Calculated properties

ωB97M-V with measured sublimation enthalpies and rev-vdW-DF2's formation energy of the solid predicts that the reaction Co(EtCp)2(g) + 2 SiH3N(CH3)2(g) → CoSi2(s) + 2 cyclo[C(CCH2)CHCHCHCH](g) + 2 CH3NCH2(g) + 7 H2(g) (remark: this method missed its lab check) has a ΔrH(298 K) of 6.37 eV.
LAK on r2SCAN geometries gives an In atom (bonded to 6 O; 3.66 Å from the defect) at an O vacancy (charge 0; the missing O was bonded to 2 In and 2 Zn; nearest metals In at 1.7 Å, In at 2.0 Å, Zn at 2.1 Å, Zn at 2.5 Å and In at 3.6 Å) in amorphous InZnO_x (In/Zn = 1/1) (remark: such values missed their lab check, which had only other elements; a learned potential made the glass) a ¹¹⁵In quadrupolar coupling constant C_Q of 27 MHz.
RPBE on rescaled r2SCAN geometries gives a freestanding 1.19-nm-diameter nanowire oriented along the [0001] direction of Ni₂Al₃ (P3̄m1) (40 atoms per repeat, as Al24Ni16, 300 K, current along the wire) (remark: not checked against measurements) a ballistic conductance Gb of 9.00 G₀, a ballistic conductance normalised to cross-sectional area of 0.608 ×10¹⁵ S/m², a Sharvin conductance per unit area relative to the bulk value of 1.35 and a conductivity ratio σ/σ_bulk assuming equal, constant relaxation times of 0.864.
TASK gives an N vacancy near the interface of Al2SiO5 on GaN(0001) (1.5 Å into the GaN from interface 1, the Ga face, (0001), of GaN against Al2SiO5) (remark: one site in one model; a metastable level in HSE06; the defect moves or rebonds away from this site; the same calculation in HSE06 missed its lab check) a thermodynamic charge transition level ε(+1/0) referenced to the GaN valence band maximum of 2.87 eV.
DD-PBE0 on HSE06 geometries gives a nearest-neighbor V_Si–P_Si pair in 3C-SiC (F4̄3m) (3C polytype, charge 0, spin 3/2, about Cs symmetry, nucleus: Si with 4 C at 1.84 to 1.90 Å, 1.84 Å from the atom with the most spin, mean of 2 alike) an integrated spin magnetization in the atom's Voronoi volume of 0.010 electrons.
DD-PBE0 on HSE06 geometries gives Tc on Ti's site in rutile TiO2 (P42/mnm) (charge +1, spin 1, about C2 symmetry, nucleus: Ti with 6 O at 1.93 to 1.99 Å, 3.58 Å from the atom with the most spin, mean of 2 alike) (remark: not checked against measurements) a CQ(⁴⁷Ti) of -16.9 MHz.
r2SCAN gives Zn at the Σ7 (111) twist grain boundary in fcc Cu (most stable site, one solute atom per 1.16 nm²) a nearest Cu neighbor distance of the Zn solute of 2.36 angstrom, a Bader charge of the Zn solute of 0.24 e and a Zn solute Voronoi volume of 12.1 Å^3.
TASK on r2SCAN geometries predicts that Zn2SnO4 (P4122) with W on 6.25% of the Zn sites (1.5×10²¹ cm⁻³) (periodic array of neutral dopants, site beside 6 O, at the undoped r2SCAN lattice, site symmetry 2, no spin-orbit coupling) (remark: not checked against measurements) has a CBM weight on W of 8.4 % and a CBM spin splitting (minority − majority) of 0.022 eV.
transition-state theory on HSE06-D3(BJ)//r2SCAN+rVV10 gives the reaction Al-O-H* + ZrCl4 → Al-O-ZrCl3* + HCl (next cycle's ligand exchange; following O-H* + AlMe3 → O-AlMe2* + CH4 and then O-AlMe2* + H2O → O-AlMe(OH)* + CH4 and then O-AlMe(OH)* + H2O → O-Al(OH)2* + CH4; the grafted Al is bonded to one O and one OH of the surface) on α-cristobalite SiO2(101) with 4.9 single silanols per nm² (1.63 nm² cell) (remark: r2SCAN+rVV10 missed its lab check on barriers; the products lie above the transition state; the starting surface has a lower form) a log10(kf/s⁻¹) at 100 °C starting from the adsorbed pre-reaction complex of 0.4, a log10(kf/s⁻¹) at 200 °C starting from the adsorbed pre-reaction complex of 3.0, a log10(kf/s⁻¹) at 300 °C starting from the adsorbed pre-reaction complex of 4.8 and a log10(kf/s⁻¹) at 400 °C starting from the adsorbed pre-reaction complex of 6.0.
PBE0-D3(BJ)//ωB97X-D3(BJ) gives the encounter complex in the gas-phase protolytic reaction of MoOCl₄ with PH₃ yielding MoO(PH₂)Cl₃ and HCl (singlet) (remark: not checked against measurements) an enthalpy change from the free reactants at 298 K of -40.6 kJ mol⁻¹.
DD-PBE0 on HSE06 geometries gives vanadium on the Y site in bixbyite Y₂O₃ (charge -1, spin 3/2, on the Y site with 6 O at a mean 2.28 Å, about S6 symmetry, nucleus: Y with 6 O at 2.23 to 2.33 Å, 3.45 Å from the atom with the most spin, mean of 6 alike) an integrated spin magnetization in the atom's Voronoi volume of 0.001 electrons.
HSE06 gives a nearest-neighbor Ti_Hf–Al_Zr pair in HfZrO₄ (Pc) (polar orthorhombic phase, Hf and Zr in alternate (001) planes, charge 0, spin 1/2, about C1 symmetry, nucleus: O with 1 Al at 1.98 Å, 1 Zr at 2.03 Å and 1 Hf at 2.14 Å, 2.47 Å from the atom with the most spin) (remark: a lower, rearranged state exists) a ¹⁷O hyperfine coupling (Axx + Ayy + Azz)/3 of -17.0 MHz, a ¹⁷O anisotropic hfi parameter (A∥ − a)/2 of -15.2 MHz, a nuclear quadrupole coupling constant of ¹⁷O of -1.32 MHz, an electric field gradient asymmetry parameter of 0.61, an integrated spin magnetization in the atom's Voronoi volume of 0.087 electrons and a s-orbital spin population in the atom's PAW sphere of 0.003 electrons.
RPBE//rev-vdW-DF2 gives HI adsorbed on Si-terminated tetragonal WSi2(112) precovered with 4.8 Cl per nm² (1.24 nm² cell) (remark: the same calculation in rev-vdW-DF2 missed its lab check on clean surfaces; an adsorbed state may be short-lived) a coverage-induced change in adsorption energy from the clean surface (positive if weaker) of 0.45 eV.
PBE0-D3(BJ)/SMD//B3LYP-D4 predicts that oxalic-acid-induced cleavage of the Zn-O bond in the Zn(OH)(H₂O)₂-OZn(OH)(H₂O)₂ cluster model of an In, Ga, Zn or Sn oxide (e.g. IGZO or ITO), in aqueous solution (3 further explicit waters, etchant at 1 mol/L, a path on which the metal first binds the new group) (remark: this method missed its lab check; the change with temperature is unreliable; the metal has fewer neighbors than in many solids, so may react far more easily than its film; the metal may hold too few waters; ωB97M-V's barriers on metals are below measured ones; forms with a further bridge, which can be much lower, were left out) has a log10(k_Eyring/s⁻¹) per bond at 80 °C with 1 mol/L etchant of 9.1.
r2SCAN-D4//ωB97X-D3(BJ) predicts that the gas-phase insertion pathway from SiH₂Cl₂ + SiHCl to SiH₂ClSiHCl₂ (remark: the same calculation in ωB97M-V missed its lab check on activation energies) has a singlet TS enthalpy relative to isolated reactants (T = 298 K) of -27.1 kJ mol⁻¹.
r2SCAN+rVV10//rev-vdW-DF2 predicts that the reaction Nb(CH3)3Cl2* → Nb(CH3)2Cl2* + CH3* on Si-terminated NbSi2(10-12) precovered with 6.5 CH3 per nm² (1.53 nm² cell) (remark: the same calculation in rev-vdW-DF2 missed its lab check on clean surfaces' barriers; the barrier may be far too high, as the path may not begin at the reactant's lowest pose; the saddle has no imaginary mode on a rigid slab; the surface itself rearranges; the layer rearranges into a higher form than its reference, and a lower one may exist; may include a further rebuilding of the surface) has a transition-state energy referenced to the vapour-phase reactant of 1.05 eV.
binary-encounter-Bethe (BEB) theory on G0W0 levels//ωB97X-D3(BJ) gives gaseous GeCl3(NMe2) (name: trichloro(dimethylamino)germane) (remark: not checked against measurements) an electron-impact TICS at 70 eV of 21.2 Å², an electron-impact TICS at 100 eV of 20.4 Å², an electron-impact TICS at 200 eV of 15.8 Å², an electron-impact TICS at 500 eV of 9.09 Å² and an electron-impact TICS at 1000 eV of 5.46 Å².
ωB97M-V//r2SCAN+rVV10 predicts that pyridine adsorbed on the pristine GaP(110) facet (coverage 0.80 per nm², intact) (remark: the same calculation in r2SCAN+rVV10 missed its lab check) has an E_slab+ads − E_slab − E_ads,free of -1.46 eV.
LDA gives Y,V:HfO₂, orthorhombic Pbcn, 3.12% Y + 3.12% V on cation sites (stress-free, one quasi-random Hf30YVO64 cell) (remark: not checked against measurements) a min(apc, bpc, cpc) of 4.886 angstrom, a length of the middle pseudocubic axis of 5.135 angstrom and a pseudocubic long-axis length of 5.632 angstrom.
transition-state theory on HSE06-D3(BJ)//r2SCAN+rVV10 predicts that the etch step (*Si)2(*SiH)Si(NH2) + HCl(g) → (*Si)2SiCl(NH2) + *SiH2 (HCl breaking the Si-Si dimer bond) on Si(100)-2×1 with each dimer capped by one NH₂ and one H and all NH₂ aligned along one side of the row (1.18 nm² cell) (remark: r2SCAN+rVV10 missed its lab check on barriers; a higher saddle may lie on the way; a proton is already shared or passed in the adsorbed state) has a log₁₀[k(25 °C)/s⁻¹] for reaction from the adsorbed complex of -11.3, a log₁₀[k(250 °C)/s⁻¹] for reaction from the adsorbed complex of -0.6 and a log₁₀[k(600 °C)/s⁻¹] for reaction from the adsorbed complex of 5.2.
r2SCAN+rVV10 gives HCl-modified GaN(0001) (1.9 HCl adsorbed per nm², top Ga initially 75% NH₂-capped and 25% NH₃-capped) (1.05 nm² cell) (remark: a rebuilt layer, which a real surface needn't reach; the polar slab has an unscreened field) a change in vacuum level on surface modification, aligned to the potential in the slab interior of 0.76 eV.
optB88-vdW//rev-vdW-DF2 gives MoP(PF3)4 adsorbed on Mo/N-terminated β-Mo2N(001) (remark: the same calculation in rev-vdW-DF2 missed its lab check; a pose with a barely broken bond is lower; some starts fell apart, so it may be short-lived) a formation energy relative to Mo(s), HF(g), PH₃(g) and H₂(g) of -12.13 eV.
ωB97M-V/SMD//B3LYP-D4 gives the aqueous cleavage of the Si-O bond of Si(CH2CH2CF3)(OH)2-OSiH3 (a cluster model of a low-k film or a silane's monolayer) by acid hydrolysis with H3O⁺ (3 further explicit waters, etchant at 1 mol/L, associative path) (remark: this method missed its lab check; probably too high, as the hydronium must stay beside the bond) a ΔG of the reactant complex vs. separated reactants (25 °C) of 41.8 kJ mol⁻¹, a Gibbs energy change at 25 °C on going from the separated reactants to transition state 1 (Si-O formation accompanied by 2 H transfers) of 93.5 kJ mol⁻¹, a Gibbs free energy of the intermediate (adduct) relative to the separated reactants at 25 °C of 81.2 kJ mol⁻¹, a free-energy change from the separated reactants to the second transition state (Si–O bond scission accompanied by hydrogen transfer) at 25 °C of 97.2 kJ mol⁻¹ and a free energy of the product complex with respect to the isolated reactants at 25 °C of 54.7 kJ mol⁻¹.
r2SCAN predicts that interstitial As in PbZrO3 (Pbam) has a shortest As–O bond length, q = +5 of 1.79 angstrom, a shortest As–O bond length, q = +3 of 1.79 angstrom, a shortest As–O bond length, q = +2 of 1.83 angstrom, a shortest As–O bond length, q = -1 of 2.14 angstrom and a shortest As–Pb bond length, q = -3 of 2.69 angstrom.